transition-state theory on rev-vdW-DF2//r2SCAN+rVV10 run on bare copper(111), reaction [C6H6N]* + RuCpEt(CO)2 → Et* + [C6H6N]Ru(C5H5)(CO)2 (RuCpEt(CO)2 = dicarbonyl(cyclopentadienyl)(ethyl)ruthenium) at a full inhibitor layer of aniline (bound by aniline → C6H6N* + ½ H2; 5.4 per nm²), less one molecule per cell,, 1.48 nm² cell, gas at 10 Pa (remark: not checked against measurements; a lower path may exist; a surface atom is drawn up, over an unknown barrier; from a constrained structure, not a true saddle; with estimated vibrations) finished: log10 of the rate constant from the adsorbed state in s⁻¹ at 250 °C = -26.1
transition-state theory on r2SCAN+rVV10 run on bare W(110), reaction [C2H5O]* + Ru(tmm)(CO)3 → [C2H5O]Ru(tmm)(CO)2* + CO (Ru(tmm)(CO)3 = tricarbonyl(trimethylenemethane)ruthenium) at a full inhibitor layer of ethanol (bound by EtOH → C2H5O* + ½ H2; 6.7 per nm²), 1.48 nm² cell, gas at 10 Pa (remark: not checked against measurements; from a constrained structure, not a true saddle; with estimated vibrations) finished: log10 of the frequency factor for reaction of the adsorbed molecule in s⁻¹ at 250 °C = 10.3, log10 of the rate constant from the adsorbed state in s⁻¹ at 250 °C = -39.4
r2SCAN+rVV10 run on bare ruthenium(0001), reaction RuO4 → RuO3* + O* at a full inhibitor layer of butanoic acid (bound by nPrCOOH → C4H7O2* + ½ H2; 6.3 per nm²), less one molecule per cell,, 1.57 nm² cell (remark: the inhibitors move aside, over an unknown barrier) finished: TS Ru···O distance, shorter reacting contact = 1.94 angstrom, longer reacting Ru-O distance at the transition state = 2.52 angstrom, r‡(Ru–Ru) of the reacting pair = 2.73 angstrom
transition-state theory on optB88-vdW//r2SCAN+rVV10 run on pristine (100) surface of TiN, tricarbonyl(1,3-cyclohexadiene)ruthenium adsorbed on a full inhibitor layer of ethanol (bound by EtOH → C2H5O* + ½ H2; 6.7 per nm²), less one molecule per cell,, 1.78 nm² cell (remark: not checked against measurements; with estimated vibrations) finished: Arrhenius activation energy for molecular desorption (250 °C) = 0.74 eV, log10(k_des/s⁻¹) for molecular desorption at 150 °C = 9.2, log10(k_des/s⁻¹) for molecular desorption at 250 °C = 10.9, log10(k_des/s⁻¹) for molecular desorption at 350 °C = 12.0